| formula | system | method | remark | result |
|---|---|---|---|---|
| the reaction Si2H6* → SiH3SiH2* + H* on Si-terminated tetragonal WSi2(112) | - | rev-vdW-DF2 | not checked against measurements | reaction energy (each species adsorbed separately) -1.25 eV |
| the first intermediate in the aqueous cleavage of the Hf-O bond of Hf(OH)3-OSi(OH)3 (a cluster model of a silicate of Hf) by H3PO4 | 3 further explicit waters, etchant at 1 mol/L, a path on which the metal first binds the new group; at this point: with the bond whole and a new group other than water on the metal | B3LYP-D4/C-PCM | - | Hf-O distance (bond to the leaving group) 1.988 Å |